Simulation summary

Within r2SCAN, Vac(O)–B(Mg) in magnesium oxide (charge +1, Cs symmetry, atom: the defect's B, with 2 O and 3 Mg as neighbours) is found to have an Einstein frequency along the stiffest axis (all other atoms fixed) of 845 cm^-1, a ν̃_E (intermediate-stiffness axis, all other atoms fixed) of 758 cm^-1 and a single-atom vibrational frequency in the softest direction with all other atoms frozen of 501 cm^-1.
Within r2SCAN, Fᵢ–Cd(Ga) in gallium nitride (charge -1, C1 but nearly Cs symmetry, atom: the defect's F, with 3 Ga, 4 N and 1 Cd as neighbours) is found to have an Einstein frequency along the stiffest axis (all other atoms fixed) of 473 cm^-1, a ν̃_E (intermediate-stiffness axis, all other atoms fixed) of 433 cm^-1 and a single-atom vibrational frequency in the softest direction with all other atoms frozen of 331 cm^-1.
Cl(Se)–Cl(Se) in 2H-tungsten diselenide (space group P6₃/mmc) (2H polytype, at the measured lattice, charge 0, D3h symmetry, atom: one of the defect's two Cl, with 3 W as neighbours) was studied in RPBE (remark: the structure may be metastable in r2SCAN), where its Einstein frequency along the stiffest axis (all other atoms fixed) equals 231 cm^-1.
B(Si)–B(C) in 4H-silicon carbide (4H polytype, charge 0, Cs symmetry, atom: the defect's B nearest to C, with 3 C as neighbours) was studied in r2SCAN, where its Einstein frequency along the stiffest axis (all other atoms fixed) equals 742 cm^-1, its ν̃_E (intermediate-stiffness axis, all other atoms fixed) equals 727 cm^-1 and its single-atom vibrational frequency in the softest direction with all other atoms frozen equals 582 cm^-1.
Vac(Zn)–S(O) in zinc oxide (charge -2, Cs symmetry, atom: the defect's S, with 3 Zn as neighbours) was studied in r2SCAN, where its Einstein frequency along the stiffest axis (all other atoms fixed) equals 327 cm^-1, its ν̃_E (intermediate-stiffness axis, all other atoms fixed) equals 318 cm^-1 and its single-atom vibrational frequency in the softest direction with all other atoms frozen equals 263 cm^-1.
Within r2SCAN, N on Ge's site next to Sn on Ge's site in diamond-cubic Ge (space group Fd-3m) (at the measured lattice, charge +1, C3v symmetry, atom: the defect's N, with 3 Ge and 1 Sn as neighbours) is found to have an Einstein frequency along the stiffest axis (all other atoms fixed) of 406 cm^-1, a ν̃_E (intermediate-stiffness axis, all other atoms fixed) of 386 cm^-1 and a single-atom vibrational frequency in the softest direction with all other atoms frozen of 385 cm^-1.
Within RPBE at r2SCAN's lattice, the S(O) defect in monoclinic hafnia (space group P2₁/c) (charge +2, at a 3-fold site of O, C1 symmetry, atom: the defect's S, with 1 O and 3 Hf as neighbours) is found to have an Einstein frequency along the stiffest axis (all other atoms fixed) of 442 cm^-1.
Within PBEsol at r2SCAN's lattice, N on O's site next to Y on Al's site in alpha-Al2O3 (space group R-3c) (charge +1, C1 symmetry, atom: the defect's N, with 1 O, 3 Al and 1 Y as neighbours) is found to have an Einstein frequency along the stiffest axis (all other atoms fixed) of 727 cm^-1.
N(O)–Ge(La) in hexagonal lanthana (space group P-3m1) (charge 0, at a 4-fold site of O, C1 but nearly Cs symmetry, atom: the defect's N, with 1 Ge, 3 La and 2 O as neighbours) was studied in r2SCAN, where its Einstein frequency along the stiffest axis (all other atoms fixed) equals 721 cm^-1, its ν̃_E (intermediate-stiffness axis, all other atoms fixed) equals 386 cm^-1 and its single-atom vibrational frequency in the softest direction with all other atoms frozen equals 321 cm^-1.
Si(Zr)–Ge(Zr) in baddeleyite (zirconium dioxide) (charge 0, C1 symmetry, atom: the defect's Si, with 4 O as neighbours) was studied in r2SCAN, where its Einstein frequency along the stiffest axis (all other atoms fixed) equals 640 cm^-1, its ν̃_E (intermediate-stiffness axis, all other atoms fixed) equals 623 cm^-1 and its single-atom vibrational frequency in the softest direction with all other atoms frozen equals 511 cm^-1.
Within r2SCAN, Y(Zr)–N(O) in ordered Hf₀.₅Zr₀.₅O₂ (space group Pc) (polar orthorhombic phase, Hf and Zr in alternate (001) planes, charge +2, at a 3-fold site of O, C1 symmetry, atom: the defect's N, with 2 O and 2 Hf as neighbours) (remark: the structure may be metastable in r2SCAN) is found to have an Einstein frequency along the stiffest axis (all other atoms fixed) of 809 cm^-1, a ν̃_E (intermediate-stiffness axis, all other atoms fixed) of 575 cm^-1 and a single-atom vibrational frequency in the softest direction with all other atoms frozen of 544 cm^-1.
Hᵢ–Si(In) in CuAu-I ordered In₀.₅Ga₀.₅As (In and Ga in alternate (001) planes (the real alloy is mostly random), charge 0, Cs symmetry, atom: the defect's H, with 1 Si as neighbours) was studied in r2SCAN, where its Einstein frequency along the stiffest axis (all other atoms fixed) equals 1905 cm^-1, its ν̃_E (intermediate-stiffness axis, all other atoms fixed) equals 888 cm^-1 and its single-atom vibrational frequency in the softest direction with all other atoms frozen equals 811 cm^-1.
Se(As)–C(As) in gallium arsenide (charge 0, Cs symmetry, atom: the defect's C, with 4 Ga as neighbours) was studied in r2SCAN, where its Einstein frequency along the stiffest axis (all other atoms fixed) equals 567 cm^-1, its ν̃_E (intermediate-stiffness axis, all other atoms fixed) equals 549 cm^-1 and its single-atom vibrational frequency in the softest direction with all other atoms frozen equals 529 cm^-1.
A vacancy of S next to interstitial H in 2H-WS2 (space group P63/mmc) (2H polytype, at the measured lattice, charge -1, C3v symmetry, atom: the defect's H, with 3 W and 1 S as neighbours) was studied in r2SCAN (remark: the ground state's spin is unsure), where its Einstein frequency along the stiffest axis (all other atoms fixed) equals 1185 cm^-1, its ν̃_E (intermediate-stiffness axis, all other atoms fixed) equals 494 cm^-1 and its single-atom vibrational frequency in the softest direction with all other atoms frozen equals 488 cm^-1.
Niᵢ–S(Si) in silicon (charge 0, Cs symmetry, atom: the defect's S, with 1 Ni and 3 Si as neighbours) was studied in HSE06 at r2SCAN's lattice, where its ω_E (stiffest axis, all other atoms clamped, 64-site cell, 1 k-point) equals 361 cm^-1.
Within r2SCAN, Hᵢ–Cl(Te) in cadmium telluride (charge 0, Cs symmetry, atom: the defect's Cl, with 3 Cd and 1 H as neighbours) is found to have an Einstein frequency along the stiffest axis (all other atoms fixed) of 187 cm^-1, a ν̃_E (intermediate-stiffness axis, all other atoms fixed) of 145 cm^-1 and a single-atom vibrational frequency in the softest direction with all other atoms frozen of 56 cm^-1.
Within HSE06, O(N)–O(N) in h-boron nitride (at the measured lattice, charge -1, C1 symmetry, atom: the defect's O with the shorter distance to its nearest B, with 2 B as neighbours) is found to have an Einstein frequency along the stiffest axis (all other atoms fixed) of 975 cm^-1.
Ge on Al's site next to O on N's site in wurtzite AlN (space group P63mc) (charge 0, Cs symmetry, atom: the defect's O, with 3 Al as neighbours) was studied in r2SCAN, where its Einstein frequency along the stiffest axis (all other atoms fixed) equals 632 cm^-1, its ν̃_E (intermediate-stiffness axis, all other atoms fixed) equals 624 cm^-1 and its single-atom vibrational frequency in the softest direction with all other atoms frozen equals 398 cm^-1.
The F(C) defect in cubic diamond (carbon) (charge -1, C3v symmetry, atom: the defect's F, with 1 C as neighbours) was studied in r2SCAN, where its Einstein frequency along the stiffest axis (all other atoms fixed) equals 821 cm^-1, its ν̃_E (intermediate-stiffness axis, all other atoms fixed) equals 384 cm^-1 and its single-atom vibrational frequency in the softest direction with all other atoms frozen equals 374 cm^-1.
Si on In's site next to interstitial O in bixbyite In2O3 (space group Ia-3) (charge +2, C1 symmetry, atom: the defect's O, with 1 O and 1 Si as neighbours) was studied in r2SCAN, where its Einstein frequency along the stiffest axis (all other atoms fixed) equals 734 cm^-1, its ν̃_E (intermediate-stiffness axis, all other atoms fixed) equals 512 cm^-1 and its single-atom vibrational frequency in the softest direction with all other atoms frozen equals 284 cm^-1.
P(In)–Mg(In) in indium phosphide (charge 0, C1 symmetry, atom: the defect's Mg, with 4 P as neighbours) was studied in r2SCAN (remark: further local modes may be missing), where its Einstein frequency along the stiffest axis (all other atoms fixed) equals 286 cm^-1, its ν̃_E (intermediate-stiffness axis, all other atoms fixed) equals 267 cm^-1 and its single-atom vibrational frequency in the softest direction with all other atoms frozen equals 240 cm^-1.